DFT results

SiH3SiH2 adsorbed on Si-terminated tetragonal MoSi2(112) precovered with 1.8 C6H6 per nm² (slab area 1.65 × 10⁻¹⁴ cm² per cell) was studied in rev-vdW-DF2 (remark: this method missed its lab check on clean surfaces), where its reaction energy of formation from gaseous SiH4 and gaseous H2 equals -0.77 eV. Within optB88-vdW//rev-vdW-DF2, Al(C2H5)(dmap) adsorbed on Al-terminated Ni2Al3(10-11) (dmap: 1-dimethylamino-2-propoxide) (remark: the same calculation in rev-vdW-DF2 missed its lab check) is found to have an energy of formation from Al(s), CH4(g), H2O(g), NH3(g) and H2(g) of 2.36 eV. Al(N(CH3)2)Cl adsorbed on Al-terminated D023-ZrAl3(110) was studied in r²SCAN+rVV10//rev-vdW-DF2 (remark: the same calculation in rev-vdW-DF2 missed its lab check), where its energy of formation from Al(s), CH4(g), NH3(g), HCl(g) and H2(g) equals -1.26 eV. CHC(O)O adsorbed on Rh(100) was studied in RPBE//rev-vdW-DF2 (remark: the same calculation in rev-vdW-DF2 missed its lab check), where its E_f [CH4(g)/H2O(g)/H2(g) reference] equals 3.69 eV. Within optB88-vdW//rev-vdW-DF2, SiF(ads) on Pt(111) (remark: the same calculation in rev-vdW-DF2 missed its lab check) is found to have an E_f [HF(g)/SiH4(g)/H2(g) reference] of -3.47 eV. Within RPBE//rev-vdW-DF2, CCHCHCHC on N-precovered Ir(111) (3.9 N/nm²) (slab area 1.03 × 10⁻¹⁴ cm² per cell) (remark: the same calculation in rev-vdW-DF2 missed its lab check on clean surfaces) is found to have a reaction energy of formation from gaseous CH4 and gaseous H2 of 6.80 eV and an adsorption energy relative to that on the clean surface (positive = destabilized) of 0.76 eV. Within optB88-vdW//rev-vdW-DF2, atomic H on RuAl(100), Al termination, precovered by 14.9 H per nm² (slab area 1.07 × 10⁻¹⁴ cm² per cell) (remark: the same calculation in rev-vdW-DF2 missed its lab check on clean surfaces) is found to have a reaction energy of formation from gaseous H2 of -0.24 eV and an adsorption energy relative to that on the clean surface (positive = destabilized) of 0.00 eV. Within RPBE//rev-vdW-DF2, SiCl2N(CH3)2 on a ScSi(010) surface terminated by both Sc and Si atoms (indexed with c < a < b) (remark: the same calculation in rev-vdW-DF2 missed its lab check; some starts fell apart, so it may be short-lived) is found to have a formation energy with gas-phase CH4, NH3, SiH4, HCl and H2 molecules as reference of -0.58 eV. CH2CH(CH2)NH adsorbate on NiAl(100), Al-terminated was studied in optB88-vdW//rev-vdW-DF2 (remark: the same calculation in rev-vdW-DF2 missed its lab check), where its E_f [CH4(g)/NH3(g)/H2(g) reference] equals -0.04 eV. Within r²SCAN+rVV10//rev-vdW-DF2, COOH on chd-precovered Ru(10-15) (1.2 chd/nm²) (1.69 nm² cell, chd: 1,3-cyclohexadiene) (remark: the same calculation in rev-vdW-DF2 missed its lab check on clean surfaces) is found to have an E_f [H2O(g)/CH4(g)/H2(g) reference] of 0.93 eV.